Computed values

Task: estimate the PBE0@PBE result for indium oxybromide (InOBr) [Pmmn].
Answer: calculated widest gap near the Fermi level 3.941 eV and calculated gap between filled and empty levels 3.941 eV

Q: What does r2SCAN give for a (110) film of CuZnO2 (about 8 Å thick ({110} on the underlying tetragonal axes), with Mg for the outermost Cu)?
A: The calculated band gap is 1.36 eV.

In the lab, Y2O3 (cubic, Ia-3) shows a mean surface energy of 1.66 J/m² (surface enthalpy).
Task: estimate the PBEsol result for the (0001) face of A-type yttrium oxide [P-3m1] (5.8 Å thin film).
Answer: surface energy 0.87 J/m2

Task: estimate the PBE result for the (11-20) face of NiCdZnSn [P3m1] (6.3 Å thin film).
Answer: work function 4.24 eV

Q: What does optB88-vdW give for neutral Al$_\text{i}$ in In$_{2}$AlAs$_{3}$ [I-4m2] (30 atoms per supercell) (remark: doubtful)?
A: The net spin moment of the cell is 0.001 μB and the largest spin moment on one atom is 0.000 μB.

Task: estimate the PET-OMat-S (machine-learned potential) result for an isolated sheet of PbSi$_{4}$C$_{4}$Sn [R3m] (layer count 1) (remark: doubtful: it includes the strain energy of another functional's geometry).
Answer: formation energy -0.05 eV/atom

Task: estimate the PBEsol result for the (100) surface of BaCdSbF [P4/nmm] (9.3 Å film) (remark: doubtful: it includes the strain energy of another functional's geometry).
Answer: surface energy 0.53 J/m2

Task: estimate the PBE+D4 result for the (11-20) face of ordered Mg$_{0.5}$Cd$_{0.5}$Te [R3m] (6.9 Å thin film).
Answer: electron affinity 3.49 eV

Experimentally, CdTe (F-43m) has an electron affinity of 4.28 eV (p-type).
Q: What does PBEsol give for the (11-20) surface of wurtzite CdTe [P63mc] (4.6 Å film)?
A: The electron affinity is 3.28 eV.

Task: estimate the HSE06@PBE result for Ba$_{3}$SrTa$_{2}$O$_{9}$ [P-3m1].
Answer: calculated band gap 5.22 eV

In the lab, TiO2 (rutile, P42/mnm) shows an electron affinity of 3.9 eV (approximate).
Task: estimate the vdW-DF result for the (001) face of rutile titanium dioxide [P4$_{2}$/mnm] (4.5 Å thin film).
Answer: electron affinity 3.95 eV

Task: estimate the PBEsol result for Zn$_{4}$S$_{3}$O [Pm-3m] (remark: doubtful: the cell and its end members may not have kept one structure).
Answer: energy of mixing from ZnO and ZnS in the Fm-3m structure 148.4 meV/atom

Task: estimate the PBE result for the (100) face of ordered Ge$_{0.5}$Si$_{0.5}$O$_{2}$ [Cmmm] (9.2 Å thin film).
Answer: mean distance to the nearest neighbour 1.784 Å, distance between the film's outermost nuclei 8.652 Å and shortest distance between two atoms 1.708 Å

Task: estimate the PBEsol result for the (110) face of B1 sodium chloride (9.9 Å thin film).
Answer: mean distance to the nearest neighbour 2.735 Å, distance between the film's outermost nuclei 7.945 Å and shortest distance between two atoms 2.689 Å

Q: What does rev-vdW-DF2+U give for a neutral Ni vacancy in RbNiCl3 [P63/mmc] (30-atom cell)?
A: The net spin moment of the cell is 8 μB and the largest spin moment on one atom is 1.690 μB.

Q: What does WC give for a neutral B interstitial in ZrTi4N5 [R-3m] (40-atom cell, from the pure elements) (remark: doubtful: it includes the strain energy of another functional's geometry)?
A: The formation energy is 4.97 eV.

Q: What does LDA give for the (100) face of NiCuAl [Imm2] (4.1 Å thin film)?
A: The density of states within about 0.2 eV of the Fermi level is 0.870 states/eV per atom.

Task: estimate the PBE result for In$_{3}$AlB$_{2}$N$_{6}$ [P31m] (remark: doubtful).
Answer: mean electronic relative permittivity 7.948 and long-wavelength refractive index (mean over directions) 2.819

Task: estimate the PBE result for the (11-20) face of PtCuGaAs [P3m1] (5.7 Å thin film).
Answer: calculated band gap 0.00 eV

Q: What does PBE give for PtCuS$_{2}$ [P4/mmm] (remark: doubtful)?
A: The density of states within about 0.4 eV of the Fermi level is 0.549 states/eV per atom.

Q: What does r2SCAN give for NaLiTa2O6 [R3]?
A: The lattice constant a is 5.286 Å and the lattice constant c is 14.81 Å.

Task: estimate the PBE result for MoTa$_{3}$O$_{8}$ [Cm].
Answer: magnetic moment 0.18 μB/atom

Q: What does PBE give for the (11-20) face of CuCrAsBr [R3m] (3.7 Å thin film)?
A: The surface energy is 0.07 J/m2.

Task: estimate the WC result for a (111)-oriented slab of rhodium (Rh) (approximately 11 Å thick, with Au on the outermost Rh sites).
Answer: work function 5.26 eV